Simulation summary

wurtzite aluminum nitride (P6<sub>3</sub>mc), Mo<sub>Al</sub>, charge +1, spin 1, about C3v symmetry, nucleus: Mo with 4 N at 1.96 to 2.06 Å, part of the defect and with the most spin | HSE06 (remark: transition-metal guests' couplings missed their lab check; the orbital term is left out, and may be large) | isotropic ⁹⁵Mo hyperfine coupling a 73.8 MHz | axial ⁹⁵Mo hyperfine coupling b (A∥ = a + 2b) -8.94 MHz